| Formula | Space group | Theory | Remark | Result | experiment |
|---|---|---|---|---|---|
| Ba3SrBi2O9 | No. 164 | r²SCAN | - | slope of Eg versus pressure 52.5 meV/GPa; computed hydrostatic deformation potential of the gap (dE_g/dlnV) -5.15 eV; computed hydrostatic deformation potential of the lowest direct gap (dE/d ln V) -4.60 eV; K 98.1 GPa | - |
| BaAgInSe3 | No. 11 | r²SCAN+rVV10 | - | slope of Eg versus pressure 79.5 meV/GPa; computed hydrostatic deformation potential of the gap (dE_g/dlnV) -3.20 eV; computed hydrostatic deformation potential of the lowest direct gap (dE/d ln V) -3.20 eV; K 40.2 GPa | - |
| sanmartinite (zinc tungsten oxide) | - | r²SCAN | - | slope of Eg versus pressure -5.0 meV/GPa; computed hydrostatic deformation potential of the gap (dE_g/dlnV) 0.79 eV; computed hydrostatic deformation potential of the lowest direct gap (dE/d ln V) 0.43 eV; K 158 GPa | bulk modulus 145 GPa (wolframite) |
| BaCaVF7 | No. 14 | r²SCAN+U | - | slope of Eg versus pressure -1.9 meV/GPa; computed hydrostatic deformation potential of the gap (dE_g/dlnV) 0.11 eV; computed hydrostatic deformation potential of the lowest direct gap (dE/d ln V) 0.11 eV; slope of ln(magnetic moment) vs. ln(volume) 0.01; K 56.4 GPa | - |
| Zn2InTaN4 | No. 31 | r²SCAN | - | slope of Eg versus pressure 22.3 meV/GPa; computed hydrostatic deformation potential of the gap (dE_g/dlnV) -3.51 eV; computed hydrostatic deformation potential of the lowest direct gap (dE/d ln V) -4.47 eV; K 157 GPa | - |
| Ba2Zn2(PO4)2(TeO3) | No. 14 | r²SCAN | - | slope of Eg versus pressure 33.3 meV/GPa; computed hydrostatic deformation potential of the gap (dE_g/dlnV) -1.75 eV; computed hydrostatic deformation potential of the lowest direct gap (dE/d ln V) -2.45 eV; K 52.5 GPa | - |
| BiSb3Te3S3 | No. 8 | r²SCAN+rVV10 | - | slope of Eg versus pressure -260 meV/GPa; computed hydrostatic deformation potential of the gap (dE_g/dlnV) 4.51 eV; computed hydrostatic deformation potential of the lowest direct gap (dE/d ln V) 4.51 eV; K 17.4 GPa | - |
| NaLiAs2S4 | No. 1 | r²SCAN | - | slope of Eg versus pressure -142 meV/GPa; computed hydrostatic deformation potential of the gap (dE_g/dlnV) 3.20 eV; computed hydrostatic deformation potential of the lowest direct gap (dE/d ln V) 2.89 eV; K 22.6 GPa | - |
| P2-type sodium cobalt oxide | - | r²SCAN+U | - | slope of Eg versus pressure 9.1 meV/GPa; computed hydrostatic deformation potential of the gap (dE_g/dlnV) -1.41 eV; computed hydrostatic deformation potential of the lowest direct gap (dE/d ln V) -1.12 eV; K 156 GPa | - |
| BaTb2PdO5 | No. 127 | r²SCAN | 4f levels left out | slope of Eg versus pressure 20.3 meV/GPa; computed hydrostatic deformation potential of the gap (dE_g/dlnV) -3.00 eV; computed hydrostatic deformation potential of the lowest direct gap (dE/d ln V) -3.20 eV; K 148 GPa | - |
| C8HCsN4O2 | P-1 | r²SCAN+rVV10 | - | slope of Eg versus pressure -155 meV/GPa; computed hydrostatic deformation potential of the gap (dE_g/dlnV) 2.32 eV; K 14.9 GPa | - |
| Zn3SnF8 | No. 8 | r²SCAN | - | slope of Eg versus pressure -5.6 meV/GPa; computed hydrostatic deformation potential of the gap (dE_g/dlnV) 0.13 eV; computed hydrostatic deformation potential of the lowest direct gap (dE/d ln V) 0.00 eV; K 23.6 GPa | - |
| CsEr2Ag3Te5 | Cmcm | r²SCAN+rVV10 | 4f levels left out | slope of Eg versus pressure -75.5 meV/GPa; computed hydrostatic deformation potential of the gap (dE_g/dlnV) 2.97 eV; computed hydrostatic deformation potential of the lowest direct gap (dE/d ln V) 2.38 eV; K 39.4 GPa | - |
| KNa2BN2 | No. 139 | r²SCAN | - | slope of Eg versus pressure 102 meV/GPa; computed hydrostatic deformation potential of the gap (dE_g/dlnV) -4.90 eV; computed hydrostatic deformation potential of the lowest direct gap (dE/d ln V) -5.14 eV; K 48.2 GPa | - |
| RhSF | No. 14 | r²SCAN | - | slope of Eg versus pressure 2.0 meV/GPa; computed hydrostatic deformation potential of the gap (dE_g/dlnV) -0.24 eV; computed hydrostatic deformation potential of the lowest direct gap (dE/d ln V) 0.21 eV; K 117 GPa | - |
| K2Mg2Si2O7 | No. 162 | r²SCAN | - | slope of Eg versus pressure 69.7 meV/GPa; computed hydrostatic deformation potential of the gap (dE_g/dlnV) -8.49 eV; computed hydrostatic deformation potential of the lowest direct gap (dE/d ln V) -8.24 eV; K 122 GPa | - |